First-principles data

GGA-PBEsol predicts that AgSbSe<sub>3</sub>(100) (C2/m) (20.4 Å thick layer) has a surface energy of 0.24 J/m². GGA-PBEsol gives SrMgHfPt<sub>2</sub>(100) (I-4m2) (4.3 Å thick layer) a surface energy of 1.19 J/m².